At the DD-r²SCAN level, a Si dopant on an Al site (Si_Al) in alpha-alumina (μ_tot(q = -1) = 0 μB, μ_tot(q = -2) = 1 μB) (remark: it has rearranged away from the named sites; from an extrapolated curve; such barriers missed their lab check, and real ones can be far lower) shows a nonradiative electron capture barrier in the Marcus approximation, charge state -1 before capture of 0.17 eV.
According to DD-r²SCAN, a Nb dopant on a Zr site (Nb_Zr) in baddeleyite (zirconia) (μ_tot(q = 0) = 1 μB, μ_tot(q = -1) = 2 μB) (remark: such barriers missed their lab check, and real ones can be far lower) has a nonradiative electron capture barrier in the Marcus approximation, charge state 0 before capture of 0.03 eV.
At the HSE06 hybrid DFT level, a Si-site vacancy neighboring H at an interstitial site (V_Si–H_i) in quartz (silica) [P3221] (μ_tot(q = -1) = 0 μB, μ_tot(q = -2) = 1 μB) (remark: a lower electronic state was found; one charge is never the lowest (negative U); other motions may carry the capture; one vibration describes it poorly; from an extrapolated curve; such barriers missed their lab check, and real ones can be far lower) shows a non-radiative hole-capture barrier by Marcus theory, starting from charge state -2 of 0.02 eV.
According to HSE06 hybrid DFT, Cr on La's site in hexagonal La2O3 [P-3m1] (net spin 5 μB at charge -2 and 4 μB at charge -3) (remark: one charge is never the lowest (negative U); the spin is unsure; it has rearranged away from the named sites; from an extrapolated curve; such barriers missed their lab check, and real ones can be far lower) has a nonradiative electron capture barrier in the Marcus approximation, charge state -2 before capture of 0.05 eV.
At the r2SCAN meta-GGA level, a Cr dopant on an Al site (Cr_Al) in wurtzite aluminum nitride (μ_tot(q = +1) = 2 μB, μ_tot(q = 0) = 3 μB) (remark: such barriers missed their lab check, and real ones can be far lower) shows a nonradiative electron capture barrier in the Marcus approximation, charge state +1 before capture of 1.07 eV, a classical hole capture barrier at charge 0 from the configuration coordinate diagram of 0.78 eV and a non-radiative hole-capture barrier by Marcus theory, starting from charge state 0 of 0.64 eV.
At the r2SCAN meta-GGA level, a Pt dopant on a Si site (Pt_Si) in 3C-silicon carbide (μ_tot(q = +1) = 1 μB, μ_tot(q = 0) = 2 μB) (remark: the spin is unsure; the carrier changes its orbital on the way; such barriers missed their lab check, and real ones can be far lower) shows a nonradiative electron capture barrier in the Marcus approximation, charge state +1 before capture of 0.28 eV and a non-radiative hole-capture barrier by Marcus theory, starting from charge state 0 of 0.42 eV.
According to r2SCAN meta-GGA, an Au dopant on a Ga site (Au_Ga) in beta-gallium oxide (Ga site surrounded by 6 O atoms averaging 2.00 Å away, m_tot(q = -1) = 1 μB, m_tot(q = -2) = 0 μB) (remark: it has rearranged away from the named sites; one vibration describes it poorly; from an extrapolated curve; such barriers missed their lab check, and real ones can be far lower) has a nonradiative electron capture barrier in the Marcus approximation, charge state -1 before capture of 0.25 eV.
At the r2SCAN meta-GGA level, an Al dopant on a Hf site neighboring an Al dopant on a Hf site (Al_Hf–Al_Hf) in m-hafnium oxide (net magnetization 1 μB (q = -1), 0 μB (q = -2), metastable geometry for q = -2) (remark: one charge is never the lowest (negative U); from an extrapolated curve; such barriers missed their lab check, and real ones can be far lower) shows a nonradiative electron capture barrier in the Marcus approximation, charge state -1 before capture of 1.36 eV.
At the r2SCAN meta-GGA level, an O-site vacancy neighboring H at an interstitial site (V_O–H_i) in HZO (HfZrO4) [Pc] (O position, neighbour shell 2 Hf + 1 Zr averaging 2.11 Å, spin moment 0 μB at q = +3, 1 μB at q = +2) (remark: one charge is never the lowest (negative U); the pair isn't bound at some charges; such barriers missed their lab check, and real ones can be far lower) shows a nonradiative electron capture barrier in the Marcus approximation, charge state +3 before capture of 0.05 eV.
At the HISS level, a Re dopant on a Mo site (Re_Mo) in molybdenite (molybdenum disulfide) [P63/mmc] (μ_tot(q = +1) = 0 μB, μ_tot(q = 0) = 1 μB) (remark: the carrier changes its orbital on the way; such barriers missed their lab check, and real ones can be far lower) shows a nonradiative electron capture barrier in the Marcus approximation, charge state +1 before capture of 0.04 eV, a classical hole capture barrier at charge 0 from the configuration coordinate diagram of 0.37 eV and a non-radiative hole-capture barrier by Marcus theory, starting from charge state 0 of 0.48 eV.
According to HSE06 hybrid DFT, a Li dopant on a Ga site neighboring an O dopant on a N site (Li_Ga–O_N) in wurtzite gallium nitride (μ_tot(q = 0) = 1 μB, μ_tot(q = -1) = 0 μB) (remark: from an extrapolated curve; such barriers missed their lab check, and real ones can be far lower) has a nonradiative electron capture barrier in the Marcus approximation, charge state 0 before capture of 1.10 eV, a classical hole capture barrier at charge -1 from the configuration coordinate diagram of 0.01 eV and a non-radiative hole-capture barrier by Marcus theory, starting from charge state -1 of 0.00 eV.
According to DD-r²SCAN, interstitial H next to interstitial O in zinc-blende SiGe [F-43m] (an ordered alloy, net spin 0 μB at charge +1 and 1 μB at charge 0, in a metastable form at charge 0) (remark: one charge is never the lowest (negative U); depends on the cell's size; such barriers missed their lab check, and real ones can be far lower) has a nonradiative electron capture barrier in the Marcus approximation, charge state +1 before capture of 0.01 eV.